Within r²SCAN+rVV10, a free-standing (001) film of 6 cation layers cut from polar orthorhombic (Pca21) HfO2 (polar axis c, with 2 × (OH⁻ added on the positive face and H⁺ added on the negative face) per 26 Å² cell, faces named by its polarization as cut) (remark: not checked against measurements; the film left that phase as it relaxed, and what it became depends on the search) is found to have a surface excess energy per unit area relative to the parent crystal and gaseous H2O at 0 K, averaged over both sides of 0.489 J/m2 and an E_rel w.r.t. monoclinic P21/c bulk and H2O(g) at 0 K of 178.0 meV per cation. Within DFT (r2SCAN), a Ga atom (neighbours O at 1.82, 1.87 and 1.90 Å; nearest metal Zn at 3.06 Å; 1.62 Å from the defect) with the most spin in its sphere at an O vacancy (charge +1; the missing O was bonded to 1 In, 1 Ga and 2 Zn; nearest metals Ga at 1.6 Å, In at 2.1 Å, Zn at 2.5 Å, Zn at 2.5 Å and Zn at 3.7 Å) in amorphous InGaZnO4 quenched at 3 K/ps (remark: not checked against measurements; a learned potential made the glass; this method's Ga and In couplings were 30 to 70% too small in two measured radicals; the isotropic part lacks core polarization; this form is never the stable one in HSE06) is found to have a Fermi contact term of the ⁶⁹Ga nucleus of 2270 MHz, a smallest-magnitude ⁶⁹Ga A-tensor principal value of 2197 MHz, a principal ⁶⁹Ga HFCC (middle in magnitude) of 2201 MHz and a largest-magnitude principal value of the ⁶⁹Ga hyperfine tensor of 2412 MHz. Sn on Ge's site in diamond-cubic Ge (space group Fd-3m) (neutral, 1e20 defects/cm³) was studied in PBEsol (partly with r²SCAN force constants) + T-matrix and Boltzmann transport (remark: the same calculation in r2SCAN missed its lab check; the host's gap nearly or wholly closes in this functional), where its κL (300 K, boundary MFP 20 nm) equals 6.51 W m-1 K-1, its κL (300 K, boundary MFP 100 nm) equals 13.0 W m-1 K-1 and its κL (300 K, boundary MFP 1000 nm) equals 23.2 W m-1 K-1. gaseous GaMe(nBu) (name: butyl(methyl)gallium) was studied in ωB97M-V//ωB97X-D3(BJ), where its r.m.s. radius of the attached electron's orbital in the geometry-optimised anion equals 2.2 Å. Within r²SCAN+rVV10, the etch step (*O)2SiF2 + CF4(g) → (*O)SiF3 + *OCF3 (CF4 breaking the Si-O back bond; once the site has reacted with 1 HF) on low-cristobalite SiO2(101) carrying 4.9 single silanol (≡Si–OH) sites per nm² (supercell cross-section 1.63 nm²) (remark: not checked against measurements) is found to have a reactant adsorption energy (negative if bound) of -0.26 eV, a relative energy of the product (separated reactants = 0) of 0.13 eV and a product energy relative to the separated reactants at the best site found of -0.04 eV. Within r²SCAN+rVV10//rev-vdW-DF2, the reaction Al(CH2CHCH2)(C2H5)* → Al(CH2CHCH2)* + C2H5* on Al/Ir-terminated IrAl(110) (remark: this method puts whole depositions too far uphill) is found to have a reaction energy E_rxn, non-interacting separate adsorbates of 0.42 eV. Within one-shot HSE06 on r²SCAN+rVV10 orbitals and geometries, a freestanding (201)-oriented antipolar Pbca Hf0.5Zr0.5O2 thin film with a thickness of 3 cation layers (clean slab, Hf and Zr on alternating planes, indexed to a 10.0 × 5.2 × 5.1 Å bulk cell) (remark: not checked against measurements) is found to have a total energy of the corresponding bulk phase relative to the bulk m-phase (P21/c) of 54.8 meV per cation. Within DFT (r2SCAN), tetragonal P42/nmc ZrO2 with Nd substituting 12.5% of the cation sites and charge-compensating vacancies on 3.12% of the O sites (no applied stress, one SQS realization with cell contents Zr28Nd4O62) (remark: not checked against measurements) is found to have an average high-frequency dielectric constant ε∞ of 4.97.